Formula; Symmetry; Theory; Remark; Result
Ba2Au3Ga; Pmm2; r2SCAN; -; theoretical E_gap 0.00 eV
CaYbNBr; R3m; HSE06; -; "theoretical direct gap Eg^dir 1.55 eV; theoretical Eg (with SOC) 0.97 eV; theoretical minimum direct band gap with spin-orbit coupling 1.00 eV"
Cs2Rb3NaCl6; C2/m; r2SCAN+rVV10; -; average volume per atom 35.0 A^3/atom
MnPt9Sn2; P4/mmm; r2SCAN; -; net spin moment 0.43 Bohr magnetons per atom
MgNiSn2; Cmmm; r2SCAN; -; DOS(EF) (with SOC) 0.32 per eV per atom
Pt2AuZn; P4/mmm; r2SCAN; -; "average Bader volume per Pt atom 17.4 Å³; average Bader volume per Au atom 16.5 Å³; average Bader volume per Zn atom 9.8 Å³"
Ba2MgNiIn6; R-3m; r2SCAN; -; "Ni–In nearest-neighbor distance 2.52 Å; Mg–In nearest-neighbor distance 2.91 Å; Ba–In nearest-neighbor distance 3.81 Å"
LaSc2Ir9; R-3m; r2SCAN; -; "L* 85; colour parameter a* -1; b* 2; chroma C* 3"
Y3CoAl3; C2/m; r2SCAN; metallic, and in good metals electrons carry most of the heat; "K/μ 1.81; speed of longitudinal sound waves 5.23 km/s; S-wave velocity VS 2.95 km/s; mean sound speed 3.28 km/s; TD 348 K; minimal lattice thermal conductivity (k_min) 0.78 W/m-K"
Mg5RhAu2In2; P4/mbm; r2SCAN; -; average volume per atom 20.0 A^3/atom
Na4TcN3; Cc; r2SCAN; -; "electron effective mass me* at 9° from the (001) normal 7.3 m0; effective electron mass in the b direction 9.2 m0; electron effective mass along a direction 9° from [100] 14 m0"
TiMo2GaC2; P63/mmc; r2SCAN; -; "reflectance at 450 nm 50 %; reflectance at 550 nm 47 %; reflectance at 633 nm 50 %; reflectance at 650 nm 49 %"
triplite-type Cd2(PO4)F; -; r2SCAN; -; "number of 4d electrons per cadmium atom in filled states 9.9; Cd 4d-band center vs. VBM (occupied states) -6.03 eV; number of 3p electrons per phosphorus atom in filled states 1.0; P 3p-band center vs. VBM (occupied states) -4.91 eV; number of 2p electrons per oxygen atom in filled states 5.2; O 2p-band center vs. VBM (occupied states) -2.80 eV"
C6H3OP; Pnma; r2SCAN+rVV10; -; energy separation between the two highest valence bands 0.00 eV
Y2RuAlC; P4/mmm; r2SCAN; -; "number of 2p electrons per carbon atom in filled states 3.2; barycentre of the filled part of the C 2p band referenced to the Fermi energy -3.74 eV"
K3Ca2SnCl9; P-3m1; r2SCAN+rVV10; -; "average QTAIM charge of K 0.91 e; average QTAIM charge of Ca 1.57 e; average QTAIM charge of Sn 1.38 e; average QTAIM charge of Cl -0.81 e"